amorphous Be0.9Ba0.1O1 on 4H-SiC | dielectric-dependent PBE0 (remark: a learned potential made the glass) | computed insulator gap: 7.431 eV
MgTiO3 (0001) covered by Co (0001) | r²SCAN+rVV10 | spacing: 2.28 Å
amorphous-SiO2/mostly crystalline HfO2 interface with an oxide layer of Zr and Dy in a 75:25 ratio | r²SCAN with HSE06's opening (remark: a learned potential made the glass; 4f levels left out) | computed slab gap: 5.136 eV
GaP (100) covered by TaRu | DFT (r2SCAN) | interface energy: 0.75 J/m²